First-principles data

1. orthorhombic dicobalt silicide: HSE06 (remark: doubtful: it includes the strain energy of another functional's geometry) formation energy from the elements -0.24 eV/atom [expt.: formation enthalpy -0.399 eV/atom (298 K)]
2. Ni2PdTi2 [P4/mbm]: PBEsol formation energy from the elements -0.52 eV/atom
3. TlGeSbBr6 [P312]: r2SCAN+SOC (remark: doubtful: it includes the strain energy of another functional's geometry) formation energy from the elements -0.79 eV/atom
4. B2 AlPt: r2SCAN formation energy from the elements -1.00 eV/atom [expt.: AlPt (P213): formation enthalpy -47.95 kcal/mol (298 K)]
5. SnAu2BaSeS3 [P1]: PBEsol formation energy from the elements -0.74 eV/atom
6. Mg2Ge2SbAs3 [C2]: mBEEF (remark: doubtful: it includes the strain energy of another functional's geometry) formation energy from the elements -0.29 eV/atom
7. Mo3W2Ta4 [P-3m1]: SevenNet-l3i5 (machine-learned potential) formation energy from the elements -0.18 eV/atom
8. NbV4Pt5 [P4/mmm]: SOGGA (remark: doubtful: it includes the strain energy of another functional's geometry) formation energy from the elements -0.58 eV/atom
9. ZrYN2 [R-3m]: PET-OMAD-S (machine-learned potential) formation energy from the elements -1.96 eV/atom
10. In2AlGa3P4As2 [C2]: optB88-vdW (remark: doubtful: it includes the strain energy of another functional's geometry) formation energy from the elements -0.36 eV/atom
11. MoSiGe [P3_212]: vdW-DF3-opt1 formation energy from the elements -0.26 eV/atom
12. Ca2Pt2Pd2P3 [I-4m2]: HSE06 (remark: doubtful: it includes the strain energy of another functional's geometry) formation energy from the elements -1.10 eV/atom
13. GeSi5 [P2/c]: r2SCAN formation energy from the elements 0.00 eV/atom
14. HfTiNiSi3 [Amm2]: r2SCAN (remark: doubtful: it includes the strain energy of another functional's geometry) formation energy from the elements -0.49 eV/atom
15. zinc perrhenate [P-3m1]: rev-vdW-DF2 formation energy from the elements -1.63 eV/atom
16. Ti2Si [P-62m]: HSE06 (remark: doubtful: it includes the strain energy of another functional's geometry) formation energy from the elements -0.75 eV/atom